{"compound": "amorphous InGaZnO4", "system": "O atom (bonded to 1 Ga and 2 Zn; 3.07 Å from the defect) at an O vacancy (charge 0; the missing O was bonded to 3 In and 1 Zn; nearest metals In at 1.7 Å, Zn at 1.7 Å, In at 2.3 Å, In at 2.6 Å and Ga at 3.6 Å)", "method": "HSE06 on r2SCAN geometries", "remark": "such values missed their lab check; a learned potential made the glass", "¹⁷O quadrupolar coupling constant C_Q [MHz]": 5.50}